Simulation summary

the study of doping limits (r²SCAN+rVV10, against HSE06's band edges) gives AgCuZnSnTe4 [I-4] an E_CBM − E_pin for n-type doping of 0.184 eV and a p-type doping limit above the VBM of -0.12 eV.